{"formula": "w-CoO(0001) with a bridging OH density of 5.7 × 10¹⁴ cm⁻² (Co native oxide model)", "case": "reaction O-H* + HfCp(NMe2)3 → O-Hf(C5H5)(NMe2)2* + HNMe2 (HfCp(NMe2)3 = (cyclopentadienyl)tris(dimethylamido)hafnium), 1.40 nm² cell, gas at 10 Pa", "xc": "transition-state theory on optB88-vdW//r2SCAN+rVV10", "remark": "r2SCAN+rVV10 missed its lab check on sticking probabilities; an upper limit; no saddle was found; this method nearly closes the oxide's gap", "decadic logarithm of the reaction probability per incident molecule at 250 °C": 0.0}
{"formula": "bare C54 TiSi2(001) surface", "case": "reaction [C6H6N]* + MoCl5 → Cl* + [C6H6N]MoCl4 at a full inhibitor layer of aniline (bound by aniline → C6H6N* + H*; 4.5 per nm²), 1.57 nm² cell, gas at 10 Pa", "xc": "transition-state theory on r2SCAN+rVV10", "remark": "not checked against measurements; from a constrained structure, not a true saddle; the slab has a lower form; with estimated vibrations", "decadic logarithm of the reaction probability per incident molecule at 400 °C": -12.8}
{"formula": "bare (100) face of TiN", "case": "reaction [C6H13S]* + Mo(CO)6 → [C6H13S]Mo(CO)5* + CO at a full inhibitor layer of hexanethiol (bound by HexSH → C6H13S* + ½ H2; 5.6 per nm²), 1.78 nm² cell, gas at 10 Pa", "xc": "transition-state theory on r2SCAN+rVV10", "remark": "not checked against measurements; from a constrained structure, not a true saddle; with estimated vibrations", "decadic logarithm of the reaction probability per incident molecule at 250 °C": -59.7}
{"formula": "amorphous Al2O3 with 7.2 OH per nm²", "case": "reaction O-H* + WCl5 → O-WCl4* + HCl at a full inhibitor layer of acetylacetone (enol) (bound by Hacac + OH* → C5H7O2* + H2O; 3.6 per nm²), less one molecule per cell,, 1.11 nm² cell, gas at 10 Pa", "xc": "transition-state theory on rev-vdW-DF2//r2SCAN+rVV10", "remark": "not checked against measurements; from a constrained structure, not a true saddle; one patch of a glass that a learned potential made; the slab has a lower form; the top may be a constrained point on the way into the layer; with estimated vibrations", "decadic logarithm of the reaction probability per incident molecule at 400 °C": -2.3}